DFT results

amorphous InGaZnO4, O atom (of a hydroxyl; neighbours In at 2.12 Å (which has 6 O), In at 2.12 Å (6 O); H at 0.963 Å; 0.96 Å from the defect) at an O vacancy holding two H (charge +2; as one H on metal and a hydroxyl; the missing O was bonded to 2 Ga and 1 Zn; nearest metals Ga at 1.8 Å, Ga at 1.9 Å, Zn at 2.5 Å, Zn at 3.9 Å and Ga at 3.9 Å) | r2SCAN (remark: such values missed their lab check; a learned potential made the glass; the sign means little, as η is near 1) | ¹⁷O quadrupolar coupling constant C_Q -7.47 MHz | quadrupolar asymmetry parameter η_Q 0.89